Computed values

## nitrided SiO2 on Si0.75Ge0.25(110) strained to Si, model's 3 Si atoms bonded to three Si and one N in the Si0.75Ge0.25 in a stack
PBEsol on HSE06 geometries results
remark: atoms' shifts narrowly missed their lab check; one small model of the interface; the frozen core made Si's shifts 12% too large in test molecules
mean initial-state Si 2p core-level shift (CLS), referenced to the average BE inside the Si0.75Ge0.25: 0.17 eV
lowest initial-state shift ΔE_B of the Si 2p level relative to its mean in the interior of the Si0.75Ge0.25: -0.17 eV
top of the range of initial-state Si 2p core-level shifts referenced to the average line inside the Si0.75Ge0.25: 0.46 eV